First-principles data

orthorhombic lanthanum aluminum silicide (La2AlSi) [Pmc21], (0 1 0)-oriented surface, film thickness 12.1 Å by HISS+SOC (remark: doubtful: it includes the strain energy of another functional's geometry) => surface energy σ 1.2 J/m2
Ba2PdGa2 [C2/m] by DFT (LDA) => calculated energy band gap 0.0 eV
tetragonal HfCo2Al5 intermetallic [I4/mmm] by DFT-PBEsol => frequency of the lowest Γ-point optical mode (negative values denote imaginary frequencies) 135.1 cm^-1
rhombohedral CuGeAsSe [R3m], (11-20)-oriented surface, film thickness 3.9 Å by DFT (r2SCAN) => surface energy σ 0.4 J/m2